Calculated properties

Within MVS, CaYS2 (110) in P4/mmm, no. 123 (5.5 Å film) (remark: doubtful) is found to have a workfunction of 1.96 eV. A neutral missing W atom (V_{W}) (next to 4 S and 2 Te) in a sheet of NbW2S5Te (27-atom cell) was studied in DFT-PBEsol (remark: doubtful), where its workfunction equals 5.12 eV. Within SCAN+rVV10, Ag4Al3 (11-20) in R-3m, no. 166 (5.8 Å film) is found to have a workfunction of 4.26 eV. Within WC, SrCa2Pd2 (100) in P4/mbm, no. 127 (15.8 Å film) is found to have a workfunction of 1.84 eV. Rh3NiAl6 (11-20) in P3m1, no. 156 (8.2 Å film) was studied in vdW-DF2, where its workfunction equals 4.85 eV. Within rev-vdW-DF2, the (100) surface of HfVGe in P4/nmm (3.7 Å film) is found to have a workfunction of 4.07 eV. The (110) surface of VNi2Ga in P4/mmm (7.4 Å film) was studied in GAM, where its workfunction equals 4.32 eV. Within HSE12s, a (100) film of SrRhZn (about 9 Å thick (on the ordered crystal's own axes), with Cu for the outermost Rh) is found to have a workfunction of 3.08 eV. Within r2SCAN+rVV10, Ni3Ge2 (0001) in R-3m, no. 166 (6.1 Å film) is found to have a workfunction of 4.79 eV. Within DFT (r2SCAN), the (100) surface of Ti4MoIr3 in I4/mmm (6.6 Å film) is found to have a workfunction of 4.55 eV. Within DFT (LDA), a substitutional As impurity at the Se site (As_{Se}) (site 4 of 4) in a sheet of ZrSn2S2Se4 (1 in 12) (remark: doubtful) is found to have a workfunction of 6.22 eV. ZrTiGeSi3 (100) in C2, no. 5 (4.3 Å film) was studied in DFT-PBEsol, where its workfunction equals 4.06 eV. Within hybrid DFT (HSE06), Ti2CuH2 (100) in I4/mmm, no. 139 (9.3 Å film) is found to have a workfunction of 3.78 eV. VRh5 (010) in Cmmm, no. 65 (22.5 Å film) was studied in v2-sregTM, where its workfunction equals 4.78 eV. The (010) surface of Ti2TaMo6 in C2/m (13.2 Å film) was studied in r2SCAN+SOC, where its workfunction equals 4.71 eV. A (100) slab of SrAg5In (about 7 Å thick, with Au for the outermost Ag) was studied in DFT (LDA), where its workfunction equals 4.59 eV. Within HSE12s, YTe2 (100) in P4/nmm, no. 129 (19.7 Å film) is found to have a workfunction of 5.53 eV. Within hybrid DFT (HSE06), Y6RuGa2 (10-10) in P-62m, no. 189 (13.4 Å film) is found to have a workfunction of 2.98 eV. Within hybrid DFT (HSE06), a (110) slab of MgIr8 (about 12 Å thick ({100} on the underlying cubic axes)) is found to have a workfunction of 5.45 eV. Within DFT (LDA), Ir8Pd (100) in I4/mmm, no. 139 (8.1 Å film) is found to have a workfunction of 4.88 eV. CaRuIrSi2 (100) in I-4m2, no. 119 (8.2 Å film) was studied in hybrid DFT (HSE06), where its workfunction equals 4.28 eV. Within r2SCAN+SOC, the (100) surface of Ta8Sn in I4/mmm (4.9 Å film) is found to have a workfunction of 3.64 eV. Sr2CaIr (010) in Pnma, no. 62 (9.7 Å film) was studied in hybrid DFT (HSE06) (remark: doubtful: the k-mesh, or the interpolation on it, may be too coarse), where its workfunction equals 2.59 eV. Within HSEsol, a (100) slab of CaZn2GaAl (about 10 Å thick ({100} on the underlying tetragonal axes), with In for the outermost Al) is found to have a workfunction of 4.12 eV. Within DFT (r2SCAN), Mn3Ge (0001) in P63/mmc, no. 194 (6.2 Å film) (remark: doubtful) is found to have a workfunction of 4.51 eV. SrZnBiSb (100) in I4/mmm, no. 139 (9.0 Å film) was studied in DFT (r2SCAN), where its workfunction equals 3.77 eV. A (100) slab of SrIrNiSb2 (about 11 Å thick (on the ordered crystal's own axes), with Rh for the outermost Ir) was studied in optB88-vdW, where its workfunction equals 4.11 eV. The (100) surface of W2Al5 in P4/mbm (13.7 Å film) was studied in HISS, where its workfunction equals 4.75 eV. Mg3Ge2 (100) in P43212, no. 96 (10.6 Å film) was studied in DFT (LDA), where its workfunction equals 3.99 eV. Within DFT (r2SCAN), the (100) surface of ZrPt2Si2 in P4/nmm (3.9 Å film) is found to have a workfunction of 4.15 eV. Mg2YAg (110) in F-43m, no. 216 (12.4 Å film) was studied in rev-vdW-DF2, where its workfunction equals 3.63 eV. A (11-20) slab of SrCuAs (about 8 Å thick (on the ordered crystal's own axes), with Bi for the outermost As) was studied in HISS (remark: doubtful: this k-mesh is coarse for a metal), where its workfunction equals 3.27 eV.